* PbSnTe₂ (P4/mmm, tetragonal), uniaxially strained by +2.4% along [001]: r²SCAN+SOC elastic strain energy 6.192 meV per atom, longitudinal stress in uniaxial tension (+) or compression (−) 2.364 GPa
* wurtzite gallium mononitride, +0.5% biaxial strain parallel to (0001): Stillinger-Weber (force field) elastic strain energy 0.737 meV per atom, avg. in-plane stress (+ = tension) 2.043 GPa
* Rb₂PdTe₂ (Immm, orthorhombic), ε_biax = +3% in the (001) plane, all other strains zero: PET-OMat-S (machine-learned potential) elastic strain energy 11.85 meV per atom, avg. in-plane stress (+ = tension) 1.622 GPa
* BaCaTi₂O₆ (P4/mmm, tetragonal), -1.5% biaxial strain parallel to (001): rigid-ion Morse (force field) elastic strain energy 4.573 meV per atom, avg. in-plane stress (+ = tension) -4.137 GPa
* MgZnAl4O8 (F-43m), +1.5% biaxial strain in the (001) plane: SevenNet-l3i5 (machine-learned potential) elastic strain energy 3.239 meV per atom, avg. in-plane stress (+ = tension) 3.495 GPa
* Sc₂InGaO₆ (R3, rhombohedral), uniaxial [112̄0] strain of -2.25%, laterally clamped: MACE-MPA-0 (machine-learned potential) elastic strain energy 5.518 meV per atom, longitudinal stress in uniaxial tension (+) or compression (−) -6.667 GPa
* BaPb (Cmcm), +1.6% biaxial strain in the (001) plane: MACE-MPA-0 (machine-learned potential) elastic strain energy 3.298 meV per atom, avg. in-plane stress (+ = tension) 0.755 GPa
* willemite-II trisilicon tetranitride, uniaxially strained by -1.5% along [111]: GFN1-xTB (tight binding) elastic strain energy 2.418 meV per atom, longitudinal stress in uniaxial tension (+) or compression (−) -4.984 GPa
* In₄TeSe₂S (R3m, rhombohedral), -1.5% biaxial strain parallel to (0001): MACE-MPA-0+D3(BJ) (machine-learned potential) elastic strain energy 3.109 meV per atom, avg. in-plane stress (+ = tension) -1.132 GPa
* fluorite cadmium difluoride, uniaxial [110] strain of -4.5%, laterally clamped: PET-OMat-S (machine-learned potential) elastic strain energy 11.98 meV per atom, longitudinal stress in uniaxial tension (+) or compression (−) -6.630 GPa
* Sr₂RuO₂S₂ (I4/mmm, tetragonal), ε_biax = +1.5% in the (110) plane, all other strains zero: CHGNet 0.3.0 (machine-learned potential) elastic strain energy 3.163 meV per atom, avg. in-plane stress (+ = tension) 1.749 GPa
* Sn2STe (Pm), -0.75% biaxial strain in the (010) plane: DFT (PBEsol) elastic strain energy 0.848 meV per atom, avg. in-plane stress (+ = tension) -0.450 GPa